First-principles data

Formula; Space group; System; Functional; Remark; Result
cubic Zr2C; Fd-3m; -; vdW-DF3-opt1; doubtful: it includes the strain energy of another functional's geometry; E_form -0.7 eV atom⁻¹
triclinic Sn5InO3F3Br3; P1; mid pair; OFR2; -; "calculated widest DOS gap near the Fermi level EF 1.602 eV; calculated energy of the lowest unoccupied state relative to the highest occupied state 1.602 eV"
TeP2O6F2; P-3; -; r2SCAN+D3(BJ); -; reciprocal of the direction-averaged inverse hole effective mass 2.870 m₀
tetragonal NaBH4; P4_2/nmc; (001) surface, 11.6-Å-thick slab; BEEF-vdW; -; surface energy σ 0.2 J/m2
hexagonal Cu2Hf; P6/mmm; (10-11) surface, 15.6-Å-thick slab; optB86b-vdW; -; D(E) averaged from about 0.2 eV below to about 0.2 eV above EF 0.607 states/eV per atom
A15 AlNb3; Pm-3n; Nb-site Cd, 1 out of 24; r2SCAN meta-GGA; -; D(E) averaged from about 0.4 eV below to about 0.4 eV above EF 0.964 states/eV per atom
Cs2TlSb; P21/m; (010) surface, 7.1 Å film; r2SCAN meta-GGA; -; CBM depth below vacuum 1.7 eV
Rb2K2BeAs2; R-3m; (11-20) surface, 14.2 Å film; r2SCAN meta-GGA; -; surface energy σ 0.3 J/m2
orthorhombic PtPdF8; Imm2; -; HSEsol; -; cell volume per atom 13 Å³ per atom
tetragonal Zr4HfN5; I4/mmm; Zr-site Nb (site 2 of 2), dopant: Nb, 12.5%; LDA (VWN); -; D(E) averaged from about 0.4 eV below to about 0.4 eV above EF 0.345 states/eV per atom
hexagonal MgCsI3; P6_3/mmc; -; DFT (PBEsol); -; cell volume per atom 40 Å³ per atom
tetragonal Pb5SSe4; I4/m; -; LDA (VWN); doubtful: the gap is so narrow that the bands may be inverted; electron band mass 0.11 m₀